Simulation summary

When N_{i}–C_{Si} in diamond cubic silicon (charge +1, Cs symmetry, local vibrational mode: the 3rd highest of 5, mainly a stretch of Si-C) is calculated with r2SCAN meta-GGA, the harmonic wavenumber is 728 cm-1, the harmonic wavenumber (64-site cell, one k-point) is 714 cm-1, the harmonic wavenumber (¹⁵N in place of ¹⁴N at the defect's N) is 727 cm-1, the harmonic wavenumber (¹³C in place of ¹²C at the defect's C) is 707 cm-1 and the harmonic wavenumber (³⁰Si in place of ²⁸Si at a Si 1.69 Å from the defect's N) is 724 cm-1. We ran GGA-PBEsol on the band of the umbrella of CH3 bonded to Si (mixed with the rock of CH3 bonded to N; 2 modes per cell) at the reacting site after the step O-H* + SiMe2(NMe2)2 → O-SiMe2(NMe2)* + HNMe2 on α-cristobalite SiO2(101) surface with 4.9 single silanol groups per nm² (1.6 nm² supercell) (remark: such values missed their lab check in r2SCAN+rVV10; the product may have lower forms) and found that its harmonic wavenumber (intensity-weighted mean) is 1219 cm-1. When the band of the antisymmetric Si-Cl stretch of Cl bonded to Si (mixed with the skeletal bend at Si bonded to three Cl and O; 2 modes per cell) at the reacting site after the step O-H* + SiCl4 → O-SiCl3* + HCl on hydroxylated (0001) surface of α-Al2O3 at a bridging OH coverage of 15.3 nm⁻² (1.4 nm² supercell) is calculated with rev-vdW-DF2 (remark: such values missed their lab check in r2SCAN+rVV10; the product may have lower forms; less sure, as it couples to atoms that were held), the harmonic wavenumber (intensity-weighted mean) is 517 cm-1.